Simulation summary

crystal & symmetry & system & functional & remark & result \\
\hline
monoclinic Cr-Rh-Pt compound CrRh$_2$Pt & C2/m & - & PBEsol+DMFT & - & largest long-lived d-shell local moment in the paramagnetic state 2.448 Bohr magnetons; maximum instantaneous local moment of a d shell 3.072 Bohr magnetons \\
Hf3Ru2Cu & P4/mmm & - & PBEsol+DMFT & - & largest long-lived d-shell local moment in the paramagnetic state 0.051 Bohr magnetons; maximum instantaneous local moment of a d shell 1.460 Bohr magnetons; quasiparticle mass enhancement 1.023 \\
Mn3Co & Pm-3m & - & PBEsol+DMFT & - & largest long-lived d-shell local moment in the paramagnetic state 0.639 Bohr magnetons; maximum instantaneous local moment of a d shell 2.123 Bohr magnetons; quasiparticle mass enhancement 1.786 \\
cubic trichromium silicide & Pm-3n & - & PBEsol+DMFT & - & largest long-lived d-shell local moment in the paramagnetic state 0.158 Bohr magnetons; maximum instantaneous local moment of a d shell 1.919 Bohr magnetons; quasiparticle mass enhancement 1.242 \\
Ba4ZnCuO6 & C2/m & - & PBEsol+DMFT & - & largest long-lived d-shell local moment in the paramagnetic state 0.776 Bohr magnetons; maximum instantaneous local moment of a d shell 0.916 Bohr magnetons \\
tetragonal Mn-Fe-Ni compound Mn$_2$Fe$_2$Ni & I4mm & +1% uniaxial strain parallel to [001] & PBEsol+DMFT & - & largest long-lived d-shell local moment in the paramagnetic state 3.582 Bohr magnetons; maximum instantaneous local moment of a d shell 3.727 Bohr magnetons \\
A15 Ti$_3$Ir & - & - & PBEsol+DMFT & - & largest long-lived d-shell local moment in the paramagnetic state 0.196 Bohr magnetons; maximum instantaneous local moment of a d shell 1.634 Bohr magnetons; quasiparticle mass enhancement 1.192 \\
cubic Ti-Co-Ga compound TiCo$_2$Ga & Fm-3m & +3% biaxial strain parallel to (001) & PBEsol+DMFT & - & largest long-lived d-shell local moment in the paramagnetic state 0.387 Bohr magnetons; maximum instantaneous local moment of a d shell 1.580 Bohr magnetons; quasiparticle mass enhancement 1.784 \\
cubic Cs$_2$KMoBr$_6$ (cesium potassium molybdenum bromide) & Fm-3m & - & PBEsol+DMFT & - & largest long-lived d-shell local moment in the paramagnetic state 2.858 Bohr magnetons; maximum instantaneous local moment of a d shell 3.057 Bohr magnetons \\
orthorhombic NbZr$_2$CN$_2$ & Imm2 & - & PBEsol+DMFT & - & largest long-lived d-shell local moment in the paramagnetic state 0.076 Bohr magnetons; maximum instantaneous local moment of a d shell 1.634 Bohr magnetons; quasiparticle mass enhancement 1.053 \\
CoPd3Ni4 & P4/mmm & - & PBEsol+DMFT & - & largest long-lived d-shell local moment in the paramagnetic state 1.502 Bohr magnetons; maximum instantaneous local moment of a d shell 1.858 Bohr magnetons; quasiparticle mass enhancement 3.062 \\
Sc2TiTe4 & Cmmm & - & PBEsol+DMFT & - & largest long-lived d-shell local moment in the paramagnetic state 1.113 Bohr magnetons; maximum instantaneous local moment of a d shell 1.808 Bohr magnetons; quasiparticle mass enhancement 2.061 \\
tetragonal Ta-Pd compound Ta$_2$Pd & P4/nmm & - & PBEsol+DMFT & - & largest long-lived d-shell local moment in the paramagnetic state 0.009 Bohr magnetons; maximum instantaneous local moment of a d shell 0.806 Bohr magnetons; quasiparticle mass enhancement 1.005 \\
rhombohedral dititanium nitride & R-3m & keeping the Mo$_2$N lattice & PBEsol+DMFT & - & largest long-lived d-shell local moment in the paramagnetic state 0.153 Bohr magnetons; maximum instantaneous local moment of a d shell 1.554 Bohr magnetons; quasiparticle mass enhancement 1.212 \\
A15 V$_3$Sb & Pm-3n & - & PBEsol+DMFT & - & largest long-lived d-shell local moment in the paramagnetic state 0.164 Bohr magnetons; maximum instantaneous local moment of a d shell 1.907 Bohr magnetons; quasiparticle mass enhancement 1.303 \\
tetragonal Hf$_2$Ti$_2$O (hafnium titanium oxide) & P4/mmm & - & PBEsol+DMFT & - & largest long-lived d-shell local moment in the paramagnetic state 0.143 Bohr magnetons; maximum instantaneous local moment of a d shell 1.601 Bohr magnetons; quasiparticle mass enhancement 1.131 \\
TiZn2Sb & I-4m2 & - & PBEsol+DMFT & - & largest long-lived d-shell local moment in the paramagnetic state 0.266 Bohr magnetons; maximum instantaneous local moment of a d shell 1.760 Bohr magnetons; quasiparticle mass enhancement 1.227 \\
Pd4PtAg4 & I4/mmm & +2% uniaxial strain along [001], other dimensions held & PBEsol+DMFT & - & largest long-lived d-shell local moment in the paramagnetic state 0.038 Bohr magnetons; maximum instantaneous local moment of a d shell 0.643 Bohr magnetons; quasiparticle mass enhancement 1.046 \\
YRuZnSi2 & I-4m2 & - & PBEsol+DMFT & - & largest long-lived d-shell local moment in the paramagnetic state 0.166 Bohr magnetons; maximum instantaneous local moment of a d shell 1.422 Bohr magnetons; quasiparticle mass enhancement 1.108 \\
TiTe2 & P63/mmc & - & PBEsol+DMFT & - & largest long-lived d-shell local moment in the paramagnetic state 0.165 Bohr magnetons; maximum instantaneous local moment of a d shell 1.544 Bohr magnetons; quasiparticle mass enhancement 1.150 \\
tetragonal ZrNbGe$_2$Sb$_2$ & P4mm & -2% biaxial strain parallel to (001) & PBEsol+DMFT & - & largest long-lived d-shell local moment in the paramagnetic state 0.048 Bohr magnetons; maximum instantaneous local moment of a d shell 1.730 Bohr magnetons; quasiparticle mass enhancement 1.036 \\
orthorhombic RuLiO$_3$ (ruthenium lithium oxide) & Pmmm & keeping the RuAgO$_3$ lattice & PBEsol+DMFT & - & largest long-lived d-shell local moment in the paramagnetic state 1.165 Bohr magnetons; maximum instantaneous local moment of a d shell 1.950 Bohr magnetons \\
cubic Mo-Pd-Ni compound MoPdNi$_4$ & F-43m & - & PBEsol+DMFT & - & largest long-lived d-shell local moment in the paramagnetic state 0.138 Bohr magnetons; maximum instantaneous local moment of a d shell 1.846 Bohr magnetons; quasiparticle mass enhancement 1.601 \\
trigonal Sr2PdPtO6 & #149 & - & PBEsol+DMFT & - & largest long-lived d-shell local moment in the paramagnetic state 0.017 Bohr magnetons; maximum instantaneous local moment of a d shell 1.109 Bohr magnetons \\
rhombohedral ZrTi$_2$N$_3$ (zirconium titanium nitride) & R32 & - & PBEsol+DMFT & - & largest long-lived d-shell local moment in the paramagnetic state 0.113 Bohr magnetons; maximum instantaneous local moment of a d shell 1.470 Bohr magnetons; quasiparticle mass enhancement 1.135 \\
trigonal TiMnTe$_4$ (titanium manganese telluride) & P-3m1 & [11-20], [0001] shear strain component = +2.25% & PBEsol+DMFT & - & largest long-lived d-shell local moment in the paramagnetic state 3.094 Bohr magnetons; maximum instantaneous local moment of a d shell 3.328 Bohr magnetons \\
tetragonal calcium ferrate(VI) & I4$_1$/a & - & PBEsol+DMFT & - & largest long-lived d-shell local moment in the paramagnetic state 1.570 Bohr magnetons; maximum instantaneous local moment of a d shell 2.190 Bohr magnetons \\
orthorhombic manganese diboride & Cmmm & - & PBEsol+DMFT & not the ground state & largest long-lived d-shell local moment in the paramagnetic state 1.883 Bohr magnetons; maximum instantaneous local moment of a d shell 2.549 Bohr magnetons \\
hexagonal Ru-Rh compound Ru$_2$Rh & P6$_3$/mmc & - & PBEsol+DMFT & - & largest long-lived d-shell local moment in the paramagnetic state 0.106 Bohr magnetons; maximum instantaneous local moment of a d shell 1.601 Bohr magnetons; quasiparticle mass enhancement 1.194 \\
ZnCuO2 & P4/mmm & - & PBEsol+DMFT & - & largest long-lived d-shell local moment in the paramagnetic state 0.922 Bohr magnetons; maximum instantaneous local moment of a d shell 0.962 Bohr magnetons \\
cubic Pd-In compound Pd$_3$In & Pm-3m & - & PBEsol+DMFT & - & largest long-lived d-shell local moment in the paramagnetic state 0.027 Bohr magnetons; maximum instantaneous local moment of a d shell 0.672 Bohr magnetons; quasiparticle mass enhancement 1.053 \\
HfZrNiSi3 & Amm2 & - & PBEsol+DMFT & - & largest long-lived d-shell local moment in the paramagnetic state 0.074 Bohr magnetons; maximum instantaneous local moment of a d shell 1.025 Bohr magnetons; quasiparticle mass enhancement 1.097 \\